Computed values

[ωB97X-D3(BJ)] the transition state of the gas-phase protolysis Al(CH3)2F + HF → Al(CH3)F2 + CH4, singlet path: Al-C distance (breaking bond) = 2.04 Å, Mayer bond order of the scissile aluminum–carbon bond = 0.82, H-F distance (breaking bond) = 1.05 Å, Mayer bond order of the scissile hydrogen–fluorine bond = 0.62, incipient Al–F bond distance = 1.95 Å, Al–F Mayer bond order (forming bond) = 0.45
[ωB97M-V//r2SCAN+rVV10] NH2/NH-terminated β-Si3N4(0001) (6.0 and 6.0 nm⁻², respectively), etch step (*N)SiF3 + ClF3(g) → *N(ClF2) + SiF4(g) (ClF3 breaking the last Si-N back bond; once the site has reacted with 2 HF), 1.50 nm² surface cell (remark: not checked against measurements): ΔE (separated reactants → separated products) = -2.27 eV